Simulation summary

With r2SCAN+rVV10, we obtain for a free-standing (-111) slab of monoclinic (P21/c) HfO2 with 5 cation layers (5 H2O adsorbed on each surface per 44 Å² cell) (remark: not checked against measurements) a vertical distance from cation layer 1 to cation layer 2, counted from the surface and averaged over the upper and lower faces of 3.131 Å and a vertical distance from cation layer 2 to cation layer 3, counted from the surface and averaged over the upper and lower faces of 3.139 Å.